DFT results

| Formula | Space group | Case | Method | Result |
|---|---|---|---|---|
| orthorhombic W2Ag | #69 | (001) facet, film 13.9 angstroms in thickness | r2SCAN | mean distance to the nearest neighbour 2.714 Å; distance between the film's outermost nuclei 11.78 Å; shortest distance between two atoms 2.714 Å |
| TiSe | Pnma | (001) surface, 6.3 Å film | PBE | mean distance to the nearest neighbour 2.560 Å; distance between the film's outermost nuclei 5.129 Å; shortest distance between two atoms 2.542 Å |
| orthorhombic Cd3SSeTe | #44 | (100) facet, film 8.9 angstroms in thickness | PBE | mean distance to the nearest neighbour 2.612 Å; distance between the film's outermost nuclei 7.124 Å; shortest distance between two atoms 2.516 Å |
| ZnSiCS | R3m | (11-20) surface, 9.9 Å film | PBEsol | mean distance to the nearest neighbour 1.976 Å; distance between the film's outermost nuclei 9.438 Å; shortest distance between two atoms 1.764 Å |
| rhombohedral Bi2Se3 | - | sheet, 2 monolayers | PBE+D3(BJ) | mean distance to the nearest neighbour 2.902 Å; height between the outermost atoms 16.56 Å; mean spacing of the layers 9.530 Å |
| hexagonal LuThAl6 | #187 | (11-20) facet, film 12.6 angstroms in thickness | r2SCAN | mean distance to the nearest neighbour 2.796 Å; distance between the film's outermost nuclei 12.27 Å; shortest distance between two atoms 2.667 Å |
| MnP-type PdSi | #62 | (010) facet, film 6.9 angstroms in thickness | PBE | mean distance to the nearest neighbour 2.399 Å; distance between the film's outermost nuclei 4.928 Å; shortest distance between two atoms 2.373 Å |
| cubic MoTi | #221 | (110) facet, film 4.4 angstroms in thickness | PBEsol | mean distance to the nearest neighbour 2.555 Å; distance between the film's outermost nuclei 2.121 Å; shortest distance between two atoms 2.555 Å |
| monoclinic ordered Zr0.5Ti0.5Te2 | #10 | sheet, 1L | PBE+D3(BJ) | mean distance to the nearest neighbour 2.803 Å; height between the outermost atoms 3.645 Å; lattice constant a 3.777 Å; lattice constant b 6.606 Å |
| orthorhombic CoNiGe2 | #26 | (010) facet, film 11.9 angstroms in thickness | PBE | mean distance to the nearest neighbour 2.330 Å; distance between the film's outermost nuclei 10.49 Å; shortest distance between two atoms 2.294 Å |
| monoclinic CSi4 | #12 | (010) facet, film 5.2 angstroms in thickness | PBEsol | mean distance to the nearest neighbour 1.960 Å; distance between the film's outermost nuclei 4.538 Å; shortest distance between two atoms 1.360 Å |
| Al | - | (110) film, about 7 Å thick, with In for the outermost Al | PBEsol | mean distance to the nearest neighbour 2.814 Å; height between the outermost atoms 6.321 Å; distance from a replaced site to the nearest atom of the rest of the film 3.028 Å |
| monoclinic Ge2BiSbTe5 | #8 | (010) facet, film 6.1 angstroms in thickness | PBEsol | mean distance to the nearest neighbour 2.756 Å; distance between the film's outermost nuclei 3.643 Å; shortest distance between two atoms 2.695 Å |
| cubic YB6 | #221 | (111) facet, film 11.7 angstroms in thickness | LDA | mean distance to the nearest neighbour 1.782 Å; distance between the film's outermost nuclei 10.05 Å; shortest distance between two atoms 1.593 Å |
| monoclinic ordered Ge0.5Si0.5O2 | #9 | (010) facet, film 8.9 angstroms in thickness | PBE | mean distance to the nearest neighbour 1.625 Å; distance between the film's outermost nuclei 8.046 Å; shortest distance between two atoms 1.553 Å |
| monoclinic ordered Mg0.25Zn0.75O | #8 | (010) facet, film 4.9 angstroms in thickness | PBEsol | mean distance to the nearest neighbour 1.899 Å; distance between the film's outermost nuclei 3.288 Å; shortest distance between two atoms 1.860 Å |